DFT results

| compound | space group | case | theory | remark | highest Γ-point phonon frequency [cm⁻¹] |
|---|---|---|---|---|---|
| V<sub>2</sub>ScYO<sub>8</sub> | I-4, no. 82 | - | r2SCAN | without LO-TO splitting | 842 |
| Hg<sub>3</sub>PbTeSe<sub>3</sub> | Cm, no. 8 | in the unit cell of CdHg<sub>3</sub>TeSe<sub>3</sub> | PET-OMat-S (machine-learned potential) | without LO-TO splitting | 173 |
| HfZr2SiC4 | P3m1 | -0.75% biaxial strain in the (11-20) plane | r2SCAN | without LO-TO splitting | 777 |
| BrCl | Cmcm | +0.5% biaxial strain in the (100) plane | PBEsol+D4 | doubtful: it relaxed to a cell whose proportions differ from the given one's by over 8%; without LO-TO splitting | 283 |
| Si<sub>3</sub>C | P-3m1, no. 164 | - | PBEsol | without LO-TO splitting | 734 |
| EuAgMgCa | F-43m, no. 216 | - | PBEsol | not the ground state; without LO-TO splitting | 203 |
| Ag2GeTe2Se | Cmc21 | on the lattice of Ag2GeTe2S | PBEsol | without LO-TO splitting | 248 |
| Ge<sub>2</sub>Sn<sub>5</sub>C | Pmm2, no. 25 | - | HSE06 | without LO-TO splitting | 556 |
| AuTaTiC | R3m, no. 160 | - | PET-MAD-S 1.6 (machine-learned potential) | without LO-TO splitting | 640 |
| RhNiBaP<sub>2</sub> | I-4m2, no. 119 | - | MACE-MPA-0 (machine-learned potential) | without LO-TO splitting | 293 |
| potassium tellurite | Cc, no. 9 | - | PBEsol | without LO-TO splitting | 702 |
| KAg2SbSe4 | I-42m | - | rev-vdW-DF2 | without LO-TO splitting | 225 |
| ZrPd2In | Fm-3m | - | HSE06 | without LO-TO splitting | 167 |
| NbLu<sub>2</sub>KO<sub>6</sub> | R3, no. 146 | - | HSE03+SOC | without LO-TO splitting | 710 |
| AlCu<sub>4</sub>Mg<sub>3</sub> | P4/mmm, no. 123 | - | PBEsol | without LO-TO splitting | 288 |
| HfPtSi | F-43m | at 10 GPa | r2SCAN | without LO-TO splitting | 289 |